| compound | space group | case | method | result |
|---|---|---|---|---|
| In₂Ca₂S₅ | P3̄m1 | biaxially strained by -1.6% in the (0001) plane | HSE06+D3 | lattice constant a 3.951 angstrom; c-axis lattice parameter 16.47 angstrom; ρ_calc 3.506 g/cm3; ⟨d_NN⟩ 2.533 angstrom; d_min(In–first shell) 2.356 angstrom; distance from In to its farthest first-shell neighbor 2.520 angstrom |
| AlGa₃P₃As | Amm2 | - | HSE06 hybrid DFT | lattice constant a 3.904 angstrom; b lattice parameter 7.809 angstrom; c-axis lattice parameter 11.04 angstrom; ρ_calc 3.986 g/cm3; ⟨d_NN⟩ 2.377 angstrom |
| Pt2CuAl | I4/mmm | - | r2SCAN meta-GGA | lattice constant a 4.006 angstrom; c-axis lattice parameter 6.858 angstrom; ρ_calc 14.51 g/cm3; ⟨d_NN⟩ 2.637 angstrom |
| Mg₅SSe₄ | Immm | P = 6 GPa | r2SCAN meta-GGA | lattice constant a 3.731 angstrom; b lattice parameter 5.281 angstrom; c-axis lattice parameter 18.67 angstrom; ρ_calc 4.239 g/cm3; ⟨d_NN⟩ 2.616 angstrom; d_min(S–first shell) 2.568 angstrom |
| Cd₃MgS₄ | P3m1 | +1.5% strain applied along the [0001] axis | r2SCAN meta-GGA | lattice constant a 4.109 angstrom; c-axis lattice parameter 13.60 angstrom; ρ_calc 4.091 g/cm3; ⟨d_NN⟩ 2.514 angstrom; d_min(Mg–first shell) 2.465 angstrom; distance from Mg to its farthest first-shell neighbor 2.487 angstrom |
| In6P4AsSb | P3m1 | - | r2SCAN meta-GGA | lattice constant a 4.263 angstrom; c-axis lattice parameter 21.11 angstrom; ρ_calc 5.045 g/cm3; ⟨d_NN⟩ 2.596 angstrom |
| CdMgS₂ | P4̄m2 | - | r2SCAN meta-GGA | lattice constant a 4.085 angstrom; c-axis lattice parameter 11.50 angstrom; ρ_calc 3.474 g/cm3; ⟨d_NN⟩ 2.487 angstrom |
| BiSeO | I4/mmm | +2% strain applied along the [001] axis | DFT (PBEsol) | lattice constant a 3.959 angstrom; c-axis lattice parameter 15.69 angstrom; ρ_calc 8.210 g/cm3; ⟨d_NN⟩ 2.357 angstrom; d_min(Se–first shell) 2.365 angstrom; distance from Se to its farthest first-shell neighbor 2.365 angstrom |